Simulation summary

ferroelectric orthorhombic hafnium dioxide, N_{O}–N_{O}, charge +1, spin 1/2, on the O site with 3 Hf at a mean 2.10 Å and the O site with 3 Hf at a mean 2.10 Å, about C1 symmetry, nucleus: O with 4 Hf at 2.10 to 2.31 Å, 2.52 Å from the atom with the most spin | PBEsol on HSE06 geometries (remark: the electron may be partly the host's own) | ¹⁷O A_iso: -4.01 MHz | anisotropic part b of the ¹⁷O hyperfine interaction (A∥ = a_iso + 2b): -1.73 MHz | nuclear quadrupole coupling constant of ¹⁷O: -1.47 MHz | local spin population from Voronoi analysis: 0.009 electrons
hafnon (hafnium orthosilicate), Si_{Hf}–Hᵢ, charge 0, spin 1/2, about C1 symmetry, nucleus: O with 2 Si at 1.66 to 1.70 Å and 1 Hf at 2.35 Å, 1.7 Å from the atom with the most spin | HSE (remark: this charge is never the stable one) | ¹⁷O A_iso: -65.9 MHz | anisotropic part b of the ¹⁷O hyperfine interaction (A∥ = a_iso + 2b): -7.78 MHz | nuclear quadrupole coupling constant of ¹⁷O: -4.97 MHz | asymmetry parameter η: 0.61 | local spin population from Voronoi analysis: 0.048 electrons | s-projected spin magnetization within the atom's PAW sphere: 0.007 electrons
α-aluminium oxide, vanadium at the Al position, charge 0, spin 1, about C3 symmetry, nucleus: O with 3 Al at 1.85 to 1.99 Å and 1 V at 2.03 Å, 2.03 Å from the atom with the most spin, mean of 3 alike | r²SCAN on HSE06 geometries (remark: in a test radical the isotropic part was over 25% off the all-electron value) | ¹⁷O A_iso: -1.36 MHz | anisotropic part b of the ¹⁷O hyperfine interaction (A∥ = a_iso + 2b): 0.77 MHz
magnesia (space group #225), Sc_{Mg}–Ti_{Mg}, charge 0, spin 3/2, about C2v symmetry, nucleus: O with 5 Mg at 2.07 to 2.11 Å and 1 Ti at 2.23 Å, 2.23 Å from the atom with the most spin, mean of 2 alike | HSE | ¹⁷O A_iso: 0.84 MHz | anisotropic part b of the ¹⁷O hyperfine interaction (A∥ = a_iso + 2b): 0.58 MHz | nuclear quadrupole coupling constant of ¹⁷O: -0.21 MHz | asymmetry parameter η: 0.72 | local spin population from Voronoi analysis: 0.036 electrons | integrated p spin density inside the atomic PAW sphere: 0.005 electrons
bixbyite indium sesquioxide, Ir_{In}, charge +2, spin 1, on the In site with 6 O at a mean 2.18 Å, about Ci symmetry, nucleus: O with 1 Ir at 1.91 Å and 3 In at 2.27 to 2.40 Å, 1.91 Å from the atom with the most spin, mean of 2 alike | DD-PBE0 on HSE06 geometries | ¹⁷O A_iso: -8.57 MHz | anisotropic part b of the ¹⁷O hyperfine interaction (A∥ = a_iso + 2b): 9.70 MHz | nuclear quadrupole coupling constant of ¹⁷O: -3.41 MHz | local spin population from Voronoi analysis: 0.229 electrons
monoclinic ZrO2 (space group P21/c), Cl on O's site next to La on Zr's site, charge -1, spin 1/2, on the O site with 3 Zr at a mean 2.09 Å, about C1 symmetry, nucleus: O with 4 Zr at 2.11 to 2.38 Å, 2.13 Å from the atom with the most spin | r²SCAN on HSE06 geometries (remark: in a test radical the isotropic part was over 25% off the all-electron value) | ¹⁷O A_iso: -1.84 MHz | anisotropic part b of the ¹⁷O hyperfine interaction (A∥ = a_iso + 2b): -5.62 MHz
HZO (space group #7), Al_{Zr}–Ti_{Hf}, polar orthorhombic phase, Hf and Zr in alternate (001) planes, charge 0, spin 1/2, about C1 symmetry, nucleus: O with 1 Al at 1.98 Å, 1 Zr at 2.03 Å and 1 Hf at 2.14 Å, 2.47 Å from the atom with the most spin | HSE (remark: a lower, rearranged state exists) | ¹⁷O A_iso: -17.0 MHz | anisotropic part b of the ¹⁷O hyperfine interaction (A∥ = a_iso + 2b): -15.2 MHz | nuclear quadrupole coupling constant of ¹⁷O: -1.32 MHz | asymmetry parameter η: 0.61 | local spin population from Voronoi analysis: 0.087 electrons | s-projected spin magnetization within the atom's PAW sphere: 0.003 electrons
cassiterite (stannic oxide), Bi_{Sn}, charge 0, spin 1/2, about D2h symmetry, nucleus: O with 2 Sn at 2.04 Å and 1 Bi at 2.16 Å, 2.16 Å from the atom with the most spin, mean of 2 alike | DD-PBE0 on HSE06 geometries | ¹⁷O A_iso: -84.9 MHz | anisotropic part b of the ¹⁷O hyperfine interaction (A∥ = a_iso + 2b): -14.9 MHz | nuclear quadrupole coupling constant of ¹⁷O: 6.56 MHz | local spin population from Voronoi analysis: 0.091 electrons
rutile titania, Os_{Ti}, charge +3, spin 1/2, about D2h symmetry, nucleus: O with 3 Ti at 1.85 to 2.00 Å, 4.61 Å from the atom with the most spin, mean of 4 alike | DD-PBE0 on HSE06 geometries | ¹⁷O A_iso: -1.13 MHz | anisotropic part b of the ¹⁷O hyperfine interaction (A∥ = a_iso + 2b): -0.58 MHz | nuclear quadrupole coupling constant of ¹⁷O: 1.47 MHz | local spin population from Voronoi analysis: 0.003 electrons
alpha-quartz silicon dioxide (space group #154), C_{O}–S_{O}, charge +1, spin 1/2, about C1 symmetry, nucleus: O with 2 Si at 1.60 to 1.62 Å, 2.73 Å from the atom with the most spin | PBEsol on HSE06 geometries | ¹⁷O A_iso: -22.5 MHz | anisotropic part b of the ¹⁷O hyperfine interaction (A∥ = a_iso + 2b): -3.67 MHz | nuclear quadrupole coupling constant of ¹⁷O: -4.91 MHz | local spin population from Voronoi analysis: 0.025 electrons
beta-Ga2O3 (space group C2/m), Be on Ga's site next to a vacancy of O, charge 0, spin 1/2, on the Ga site with 4 O at a mean 1.84 Å and the O site with 3 Ga at a mean 1.91 Å, about Cs symmetry, nucleus: O with 4 Ga at 1.87 to 2.11 Å, 2.01 Å from the atom with the most spin, mean of 2 alike | PBEsol on HSE06 geometries (remark: this charge is never the stable one) | ¹⁷O A_iso: -50.4 MHz | anisotropic part b of the ¹⁷O hyperfine interaction (A∥ = a_iso + 2b): -3.84 MHz | nuclear quadrupole coupling constant of ¹⁷O: -2.03 MHz | local spin population from Voronoi analysis: 0.037 electrons
wurtzite ZnO (space group P63mc), Os on Zn's site, charge +1, spin 3/2, about Cs symmetry, nucleus: O with 3 Zn at 2.00 to 2.03 Å and 1 Os at 2.09 Å, 2.09 Å from the atom with the most spin | HSE (remark: the ground state is unsure) | ¹⁷O A_iso: 0.14 MHz | anisotropic part b of the ¹⁷O hyperfine interaction (A∥ = a_iso + 2b): -2.50 MHz | nuclear quadrupole coupling constant of ¹⁷O: -3.01 MHz | asymmetry parameter η: 0.72 | local spin population from Voronoi analysis: 0.048 electrons | integrated p spin density inside the atomic PAW sphere: 0.014 electrons
tetragonal germanium oxide, Ga_{Ge}–Si_{Ge}, charge +1, spin 1, about Cs symmetry, nucleus: O with 2 Ge at 1.86 to 1.87 Å and 1 Ga at 1.93 Å, 2.7 Å from the atom with the most spin, mean of 2 alike | DD-PBE0 on HSE06 geometries | ¹⁷O A_iso: -1.43 MHz | anisotropic part b of the ¹⁷O hyperfine interaction (A∥ = a_iso + 2b): -2.26 MHz | nuclear quadrupole coupling constant of ¹⁷O: 7.23 MHz | local spin population from Voronoi analysis: 0.028 electrons
hexagonal La2O3 (space group P-3m1), N on O's site next to N on O's site, charge +1, spin 1/2, on the O site with 6 La at a mean 2.73 Å and the O site with 4 La at a mean 2.39 Å, about Cs symmetry, nucleus: O with 4 La at 2.35 to 2.43 Å, 4.96 Å from the atom with the most spin | PBEsol on HSE06 geometries (remark: this charge is never the stable one) | ¹⁷O A_iso: -2.60 MHz | anisotropic part b of the ¹⁷O hyperfine interaction (A∥ = a_iso + 2b): -0.86 MHz | nuclear quadrupole coupling constant of ¹⁷O: -0.56 MHz | local spin population from Voronoi analysis: 0.006 electrons
tetragonal SrTiO3 (space group I4/mcm), Ag on Ti's site, charge -2, spin 1/2, about Ci symmetry, nucleus: O with 1 Ti at 1.76 Å, 1 Ag at 2.24 Å and 3 Sr at 2.50 to 3.01 Å, 2.24 Å from the atom with the most spin, mean of 2 alike | r²SCAN on HSE06 geometries (remark: some of the distortion may be the host's own; in a test radical the isotropic part was over 25% off the all-electron value) | ¹⁷O A_iso: -4.24 MHz | anisotropic part b of the ¹⁷O hyperfine interaction (A∥ = a_iso + 2b): -2.71 MHz